1. Ba4Sb2Te (I-42d), (213) surface: r2SCAN+rVV10 surface energy 0.63 J/m2
2. Gd2Zr2O7 (Ama2), (110) surface: r2SCAN meta-GGA surface energy 0.85 J/m2
3. Ac1 Te2 (11-2) surface (P2_1/c): r2SCAN+rVV10 surface energy 0.59 J/m2
4. Li4 S5 Zn3 (0001) surface (R3m): r2SCAN meta-GGA (remark: may be polar) surface energy 0.51 J/m2
5. Ti6PoS14 (R-3), (0001) surface: r2SCAN+rVV10 surface energy 0.10 J/m2
6. Al2 Ir4 Nb3 Sb3 (111) surface (P-43m): r2SCAN+rVV10 surface energy 1.97 J/m2
7. Au1 Mg2 Y1 (010) surface (Cmcm): r2SCAN meta-GGA surface energy 1.04 J/m2
8. Cu1 Na2 O8 S2 (20-1) surface (C2/m): r2SCAN+U+rVV10 surface energy 0.36 J/m2
9. K2TiO2(O2) (C2/c), (11-1) surface: r2SCAN meta-GGA surface energy 0.50 J/m2
10. β′-MoO3 (100) surface (P2_1/c): r2SCAN meta-GGA (remark: perhaps lowered by a distortion) surface energy 0.50 J/m2
11. Cu2 Mg3 (211) surface (P4_132): r2SCAN meta-GGA surface energy 1.07 J/m2
12. Y2NiRhBi2 (P-4m2), (112) surface, no spin: r2SCAN meta-GGA surface energy 1.11 J/m2